* ScSiBi4 (space group C2/m): PET-MAD, harmonic, on a structure that the potential relaxed and DFT didn't lowest Γ-point optical phonon frequency from a machine-learned potential (negative if imaginary) 4 1/cm, highest Γ-point phonon frequency without LO-TO splitting (machine-learning potential) 453 1/cm, lowest phonon frequency at cell-doubling wavevectors from a machine-learning potential (negative if imaginary) -14 1/cm, largest imaginary phonon frequency from a machine-learning potential (given as negative, 0 if none) -14 1/cm, highest phonon wavenumber calculated with a machine-learning force field 457 1/cm